Within DFT-PBEsol, rhombohedral BaIrGa$_2$ (#166) is found to have a θ$_D$ from the mean sound velocity of 220.8 K.
Within DFT-HSE06, monoclinic CsRbAg$_2$BrCl$_3$ (#8) is found to have a heat of formation of -1.34 eV per atom.
tetragonal LaTi$_2$Ga$_2$ (#139) was studied in DFT-HSE06 (remark: doubtful), where its heat of formation equals -0.47 eV per atom.
orthorhombic Cd$_2$ZnSeS$_2$ (#36) was studied in DFT-HSE06, where its density equals 4.873 g/cc, its average distance from each atom to its closest neighbor equals 2.437 angstrom, its lattice parameter a equals 12.28 angstrom, its b-axis length equals 7.147 angstrom, its unit cell dimension c equals 6.729 angstrom and its mean bond length at the S site for 4-fold coordination equals 2.501 angstrom.
cubic Hg$_4$TeS$_3$ (#215) was studied in PET-OMat-S+D3(BJ) (machine-learned potential), where its heat of formation equals -0.15 eV per atom.
Within DFT-r2SCAN, tetragonal Hf$_3$Rh$_2$Pt (#123) is found to have a density of 14.74 g/cc, an average distance from each atom to its closest neighbor of 2.829 angstrom, a lattice parameter a of 3.265 angstrom and an average of the 8 shortest interatomic distances from the Hf site of 2.837 angstrom.
Within EAM (force field), hexagonal CuAg (#187) is found to have an incompressibility of 113 GPa.
Within DFT-r2SCAN, hexagonal GaP (+1.5% biaxial (10$\bar{1}$0) strain at constant perpendicular cell length) is found to have an E(ε) − E(0) of 6.031 meV/atom and a direction-averaged in-plane stress σ$_{ip}$ (positive for tension) of 3.075 GPa.
Within DFT-HSE06, orthorhombic MgAsTe (#31) is found to have a density of states within about 0.2 eV of the Fermi energy of 0.325 states/eV per atom.
tetragonal CaTiIr$_2$ (#123) was studied in MS2 (remark: doubtful), where its average Fermi velocity equals 5.865 10⁵ m/s.
tetragonal Li$_2$MgCdP$_2$ (#115) was studied in MACE-MPA-0 (machine-learned potential), where its heat of formation equals -0.61 eV per atom.
Within PET-MAD-S 1.6 (machine-learned potential), rhombohedral KBrCl$_2$ (#166) (+3% shear deformation between [1$\bar{1}$00] and [0001]) is found to have an E(ε) − E(0) of 0.128 meV/atom and a tangential stress of -0.001 GPa.
Ga2Te2S (Cc) was studied in GAM (remark: doubtful: it includes the strain energy of another functional's geometry), where its excess enthalpy over a mechanical mixture of I41md Ga$_2$S$_3$ and I41md Ga$_2$Te$_3$ equals -4.860 meV/atom.
tetragonal Mg$_2$AgAlS$_4$ (#121) was studied in DFT (LDA), where its heat of formation equals -1.19 eV per atom.
Within DFT-PBEsol, cubic Na$_3$BiS$_4$ (#217) is found to have an incompressibility of 24 GPa.
Within SevenNet-l3i5+D3(BJ) (machine-learned potential), cubic LiNbOsSi (#216) is found to have an atomic volume of 13.8 Å3/atom.
Within DFT-r2SCAN, δ′-NbN (#194) ([0001] axis strained uniaxially by -0.8%) is found to have an electrical resistivity at 300 K of 16.9 μΩ-cm. As measured, unstrained NbN (phase not stated) has a resistivity of 78 μΩ cm.
Within DFT-PBEsol, monoclinic Ba$_6$BiSb$_2$Br$_3$ (#12) is found to have a polycrystalline shear modulus in the Voigt-Reuss-Hill approximation of 12.82 GPa, a Hill Young's modulus E$_H$ of 32.30 GPa, a highest zone-center phonon frequency of the computed cell of 115.6 1/cm, an excess enthalpy over a mechanical mixture of R$\bar{3}$m Ba$_2$SbBr and R$\bar{3}$m Ba$_2$BiBr of 0.290 meV/atom, an isotropic Poisson ratio (VRH) of 0.260 and a longitudinal sound speed in the polycrystalline material of 2.770 km/s.
Au3VS2Te2 (Cmm2) was studied in DFT-PBEsol, where its electron effective mass m* equals 1.56 m_0.
monoclinic HfZrS$_4$ (#10) was studied in HSE06+D3, where its shortest Zr–neighbor distance in the first coordination shell equals 2.553 angstrom and its maximum first-shell Zr–neighbour separation r$_{max}$ equals 2.557 angstrom.
Within SevenNet-0 (machine-learned potential), cubic MnRu$_2$As (#225) is found to have a heat of formation of -0.16 eV per atom.
Within DFT (LDA), tetragonal CsRb$_3$Se$_2$ (#115) (lattice fixed to that of CsRb$_3$S$_2$) is found to have a theoretical minimum direct band gap of 1.846 eV.
Within MS1, tetragonal TaIr$_2$Ga (#139) is found to have a density of states within about 0.2 eV of the Fermi energy of 0.236 states/eV per atom and an average Fermi velocity of 4.308 10⁵ m/s.
Ti2Sn2O7 (C2/m) was studied in DFT (LDA) (remark: doubtful: it includes the strain energy of another functional's geometry), where its heat of formation equals -2.50 eV per atom.